| crystal | symmetry | case | theory | remark | result | experiment |
|---|---|---|---|---|---|---|
| rock salt GaTe | - | Ge atom occupying a Ga lattice site, substitution level 1/27 | DFT-r2SCAN | - | ΔE_sub 0.53 eV | - |
| RuIr3 | I4/mmm | - | HISS | - | electronic density of states near the Fermi level (within about 0.4 eV) 0.587 states/eV per atom | - |
| Fe6NiPtB8 | No. 5 | - | DFT-r2SCAN | - | theoretical band gap 0.00 eV | - |
| ThCr2Si2-type HoFe2Si2 | I4/mmm | (100) surface, 3.9 Å film | v2-sregTM | - | electronic density of states near the Fermi level (within about 0.2 eV) 1.179 states/eV per atom; spin polarization ratio near the Fermi energy -34.31 %; maximum local spin moment 3.724 Bohr magnetons | - |
| MgAgP | F-43m | neutral Mg vacancy, 24-atom cell | SOGGA11 | - | theoretical highest occupied to lowest unoccupied eigenvalue gap 0.000 eV | - |
| ordered Ta0.25Nb0.75Co | No. 6 | - | DFT-PBEsol | - | theoretical band gap 0.00 eV | - |
| B8 AlAs | - | Bi atom occupying an Al lattice site, 12.5% Bi-doped | DFT (LDA) | - | electronic density of states near the Fermi level (within about 0.4 eV) 0.251 states/eV per atom | - |
| Cs2CdGeS2O2 | No. 5 | - | rSCAN | doubtful: it includes the strain energy of another functional's geometry | mixing enthalpy with respect to I-4 Cs2CdGeO4 and I-4 Cs2CdGeS4 49.05 meV/atom | - |
| Chevrel phase CaMo6S8 | - | Te atom occupying a S lattice site (next to 1 Ca and 3 Mo), substitution level 1/16 | DFT (LDA) | doubtful: the average over energy may be far from the value at the Fermi level itself, and can even change the other way | electronic density of states near the Fermi level (within about 0.4 eV) 0.487 states/eV per atom | - |
| MgTiCuIn | No. 99 | (110) slab, thickness t = 10.7 Å | r2SCAN+rVV10 | - | vacuum work function 4.13 eV | - |
| body-centered tetragonal Sn | No. 139 | (101) slab, thickness t = 10.3 Å | r2SCAN+SOC | - | surface energy per unit area 0.34 J/m^2 | Sn (phase not stated): mean surface energy = 0.685 J/m² (at high temperature, zero creep) |
| Pt5Ag | No. 6 | - | PET-MAD-S 1.6 (machine-learned potential) | doubtful | mean atomic volume 15.8 Å³ per atom | - |
| ordered Cd0.5Zn0.5Te | No. 26 | (110) slab, thickness t = 11.5 Å | TASK | - | theoretical band gap 2.59 eV | - |
| MgHf2Ni2 | No. 127 | (100) slab, thickness t = 7.2 Å | vdW-DF-cx | - | vacuum work function 4.08 eV | - |
| Sc2PdCuAl4 | Amm2 | - | DFT-HSE06 | doubtful: it includes the strain energy of another functional's geometry | formation energy per atom -0.70 eV/atom | - |
| LaVNiP2 | I-4m2 | (100) surface, 7.6 Å film | optPBE-vdW | - | theoretical band gap 0.00 eV | - |